We ran PBEsol on NiPd5Fe2 [I4/mmm] and found that its Hill-averaged Poisson ratio is 0.314, its aggregate compressional wave velocity VP is 5.421 km s⁻¹, its S-wave velocity of the polycrystalline material is 2.823 km s⁻¹ and its elastic Debye temperature θD is 394.8 K.
When PtS (platinum monosulfide) [Fm-3m] is calculated with BEEF-vdW, the Hill-averaged Poisson ratio is 0.387, the aggregate compressional wave velocity VP is 3.940 km s⁻¹, the S-wave velocity of the polycrystalline material is 1.691 km s⁻¹ and the elastic Debye temperature θD is 223.9 K.
We ran PBEsol on Cr2Pd3Pt3 [Fmmm] and found that its Hill-averaged Poisson ratio is 0.307, its aggregate compressional wave velocity VP is 4.998 km s⁻¹, its S-wave velocity of the polycrystalline material is 2.639 km s⁻¹, its elastic Debye temperature θD is 362.7 K and its Γ-point frequency of the computational cell's topmost phonon branch is 254.6 1/cm.
We ran r2SCAN on body-centered cubic elemental sodium and found that its Hill-averaged Poisson ratio is 0.341. Measurements on Na (Im-3m) find a Poisson's ratio of 0.34 (bcc, 298 K).
When NaLiMnI3Br [P1] is calculated with PBEsol, the Hill-averaged Poisson ratio is 0.374, the aggregate compressional wave velocity VP is 1.595 km s⁻¹, the S-wave velocity of the polycrystalline material is 0.715 km s⁻¹ and the elastic Debye temperature θD is 71.79 K.